First-principles data

| Crystal | Space group | Method | Volume per atom [Å3/atom] |
|---|---|---|---|
| Sc-Pd-Ga-Al compound ScPd4Ga2Al | R-3m | DFT (r2SCAN) | 15.2 |